Computed values

| Formula | Case | Functional | Remark | Vacuum level offset between the modified and unmodified surfaces (modified minus unmodified), referenced to the bulk-like region of the slab [eV] |
|---|---|---|---|---|
| rearranged form of bare monoclinic ZrO2(001), after replacing 8.4 O per nm² by S | 1.07 nm² cell | r2SCAN+rVV10 | a rebuilt layer, which a real surface needn't reach | 0.96 |
| I-exchanged Si(110):H (one H per top Si atom) with 2.4 H per nm² converted to I | 1.25 nm² cell | r2SCAN+rVV10 | this method missed its lab check on level shifts | 0.40 |
| (11̄02)-oriented α-phase Al₂O₃ (initially adsorbate-free) with 2 F substituted per O removed, at 6.6 O removed per nm² | 1.22 nm² cell | rev-vdW-DF2//r2SCAN+rVV10 | a rebuilt layer, which a real surface needn't reach | 2.29 |
| rearranged, otherwise clean β-Si₃N₄(0001) slab with HF adsorbed at an areal density of 1.3 nm⁻² | 1.50 nm² cell | RPBE//r2SCAN+rVV10 | - | -0.38 |
| TiO₂-terminated (001) face of tetragonal SrTiO₃, bare to begin with, after each of 5.0 O per nm² is replaced by 2 Cl | 1.21 nm² cell | RPBE//r2SCAN+rVV10 | a rebuilt layer, which a real surface needn't reach | 0.96 |
| H-saturated Ge(111) (one H bonded to each top Ge atom) after 9.6 H per nm² has been adsorbed | 1.25 nm² cell | rev-vdW-DF2//r2SCAN+rVV10 | a rebuilt layer, which a real surface needn't reach; r2SCAN+rVV10 missed its lab check on level shifts | 0.00 |
| initially bare α-MoO3(010), after replacing 3.1 O per nm² by S | 1.29 nm² cell | RPBE//r2SCAN+rVV10 | the slab may be too thin | -0.56 |
| initially bare 4H-SiC(11-20), after adsorbing 3.7 F per nm² | 1.07 nm² cell | rev-vdW-DF2//r2SCAN+rVV10 | r2SCAN+rVV10 missed its lab check on level shifts | 0.67 |
| surface obtained from bare monoclinic WO₃(001) by removing 5.5 O per nm² and filling the vacated sites with S | 1.08 nm² cell | r2SCAN+rVV10 | - | -0.74 |
| O-covered buckled-dimer Si₀.₅Ge₀.₅(100)-p(2×2) (1.6 O per nm², starting from the bare surface) | 1.23 nm² cell | rev-vdW-DF2//r2SCAN+rVV10 | a rebuilt layer, which a real surface needn't reach; one random arrangement of the alloy; r2SCAN+rVV10 missed its lab check on level shifts | 0.16 |
| GaN(101̄0) from a bare start, with 3.0 N per nm² substituted, each by 3 Br | 0.99 nm² cell | r2SCAN+rVV10 | a rebuilt layer, which a real surface needn't reach | 1.07 |